Computed values

CH3CH(CH3)O ligand dissociation Ti(CH3CH(CH3)O)4* → Ti(CH3CH(CH3)O)3* + CH3CH(CH3)O* on the Si-terminated (111) surface of C54 TiSi2 at an H precoverage of 13.2 nm⁻², A = 1.82 nm²
functional: RPBE//rev-vdW-DF2
remark: the surface itself rearranges; the layer has a lower arrangement that the search missed; the saddle has no imaginary mode on a rigid slab; the search may have missed a lower arrangement of the layer; may include a further rebuilding of the surface; the reactant is unbound in this method, so this means little
forward activation barrier from the adsorbed reactant: 1.27 eV

gas-phase protonolysis Rh(hfac)(CO)2 + HCOOH → Rh(HCOO)(CO)2 + Hhfac, Hhfac: hexafluoroacetylacetone (enol), hfac: hexafluoroacetylacetonate
functional: ωB97M-V//ωB97X-D3(BJ)
Eckart-barrier tunneling enhancement factor at the highest saddle point at 100 °C: 1
Eckart-barrier tunneling enhancement factor at the highest saddle point at 200 °C: 1
Eckart-barrier tunneling enhancement factor at the highest saddle point at 300 °C: 1
Eckart-barrier tunneling enhancement factor at the highest saddle point at 400 °C: 1

In(CH3)2F + HF → In(CH3)F2 + CH4 protolysis transition state in the gas phase, singlet reaction channel
functional: ωB97X-D3(BJ)
magnitude of the imaginary wavenumber: 1062 cm^-1
sum of Hirshfeld charges on the atoms of the first reactant: 0.15 e

wurtzite AlN [P63mc], Au on Al's site, neutral, 2 unpaired electrons, 1e20 defects/cm³
functional: r2SCAN + T-matrix and Boltzmann transport
remark: this method missed its lab check; leaves out scattering by the defect's spin or reorientation; rough, as its electronic state depends on the k-points
average phonon-defect relaxation rate 1/τ at 2 THz, mass mismatch only: 8.9 ns⁻¹
average phonon-defect relaxation rate 1/τ at 3 THz, mass mismatch only: 180 ns⁻¹
average phonon-defect relaxation rate 1/τ at 4 THz, mass mismatch only: 510 ns⁻¹
average phonon-defect relaxation rate 1/τ at 6 THz, mass mismatch only: 84 ns⁻¹
average phonon-defect relaxation rate 1/τ at 8 THz, mass mismatch only: 56 ns⁻¹
average phonon-defect relaxation rate 1/τ at 12 THz, mass mismatch only: 76 ns⁻¹

the aqueous oxidation of the Si-H bond of Si(OSiH3)3-H (a cluster model of silicon's native oxide) by Br2, 3 further explicit waters, etchant at 1 mol/L, one-step oxidation
functional: LC-ωPBE-D3(BJ)/SMD//B3LYP-D4
remark: this method missed its lab check
overall free-energy barrier ΔG‡ (25 °C, largest climb from the reactants or any earlier minimum): 65.1 kJ/mol
log10 of the Eyring rate constant per bond (s⁻¹) at 25 °C and 1 M etchant: 1.4

amorphous In-Zn oxide (In:Zn = 2:1), O atom (bonded to 3 In and 1 Zn; 3.79 Å from the defect) at interstitial H (charge -1; as H on metal; nearest metals In at 1.8 Å, In at 1.9 Å, In at 3.0 Å, In at 3.4 Å and Zn at 3.7 Å)
functional: HSE06 on r2SCAN geometries
remark: such values missed their lab check; a learned potential made the glass; usually not the lowest form at this charge; includes a lasting rearrangement of the glass
¹⁷O NMR quadrupolar coupling parameter C_Q: 2.19 MHz

a-InGaO (In:Ga = 3:1), In atom (bonded to 5 O; 3.55 Å from the defect) at interstitial H (charge -1; as a hydroxyl; nearest metals In at 2.6 Å, In at 2.6 Å, In at 2.9 Å, In at 3.2 Å and In at 3.5 Å)
functional: r2SCAN
remark: such values missed their lab check, which had only other elements; a learned potential made the glass; metals trap two of the electrons, and in HSE06 such forms are almost never as stable as charge +1; the sign means little, as η is near 1
nuclear quadrupole interaction constant C_Q(¹¹⁵In): 280 MHz
electric field gradient asymmetry parameter: 0.96

the reaction MoO2F2* → MoO2F* + F* on Mo(110) precovered with 10.7 NH per nm², 1.12 nm² cell
functional: RPBE//rev-vdW-DF2
remark: the layer rearranges into a higher form than its reference, and a lower one may exist; the barrier may be too high, as the path starts above the reactants' lowest state
forward activation barrier from the adsorbed reactant: 0.86 eV

clean bixbyite In2O3(111) surface, etch step (*Cl)2(*O)2(*OH)InCl → the surface without it + InCl3(g) (InCl3 leaving; once the site has reacted with 3 HCl), in-plane cell area of 1.78 nm²
functional: HSE06-D3(BJ)//r2SCAN+rVV10
theoretical electronic band gap of the thin slab prior to the step, with surface states included: 2.30 eV
E_HOMO − E_vac of the slab before reaction: -7.58 eV
lowest unoccupied level of the slab relative to the vacuum level before reaction: -5.28 eV

Mg3CdTe4 [No. 215], calcium on the magnesium site, ordered phase of the alloy
functional: HSE06
nearest-neighbour distance dNN of Ca (neighbour: Te), charge 0: 3.01 angstrom
distance of the Ca atom from the lattice site, charge 0: 0.02 angstrom

α-Al2O3, aluminum interstitial, M_tot = 1 μ_B at q = 0, M_tot = 0 μ_B at q = -1, metastable state at q = -1
functional: DD-r2SCAN
remark: such values missed their lab check
vertical photoionization energy for electron emission from charge state -1: 3.13 eV
Eem^vert (h⁺ capture, initial q = -1): 7.01 eV

gas-phase reaction In(CF3)Cl2 → In(CF3)Cl + Cl
functional: a collision-limit estimate on PBE0-D3(BJ)
remark: not checked against measurements
upper bound on log10(k∞/s⁻¹) at 200 °C: -22.3
upper bound on log10(k∞/s⁻¹) at 300 °C: -15.4
upper bound on log10(k∞/s⁻¹) at 400 °C: -10.6

CH3OH* → CH3O* + H* on Ir(111) with 2.5 Me-amd per nm², 1.61 nm² cell, Me-amd: N,N'-dimethylacetamidinate
functional: harmonic transition-state theory on RPBE//rev-vdW-DF2
remark: any barrier to entering the layer is left out
log10 of the probability of reaction per impinging gas molecule at 300 °C, provided the layer does not block it: -10.7

Ti-decorated Σ5 (210)[001] symmetric tilt GB in face-centred cubic Al, solute coverage 1.12 atoms/nm²
functional: PBEsol
remark: the same calculation in r2SCAN missed its lab check
most negative segregation energy among the sites, from the most stable site in bulk Al (negative = attractive): -0.13 eV

WSi2 [I4/mmm], He migration by the interstitial mechanism, at the highest saddle for diffusion in three dimensions, He next to 1 W
functional: r2SCAN
remark: rough, from a coarse k-mesh
defect relaxation volume: 10.4 Å³

HfZrO4 [No. 7], aluminum on the hafnium site neighboring tungsten on the hafnium site, polar orthorhombic phase, Hf and Zr in alternate (001) planes, charge -2, spin 3/2, about C1 symmetry, nucleus: Zr with 7 O at 2.05 to 2.29 Å, 3.42 Å from the atom with the most spin
functional: HSE06
remark: hardly checked against measurements for such a metal; the isotropic part is numerically unsure by about 3 MHz; the isotropic part lacks core polarization
zirconium-91 principal hyperfine coupling (smallest in magnitude): -3.38 MHz
⁹¹Zr hyperfine interaction tensor eigenvalue of second-largest magnitude: -3.86 MHz
zirconium-91 principal hyperfine coupling (largest in magnitude): -4.55 MHz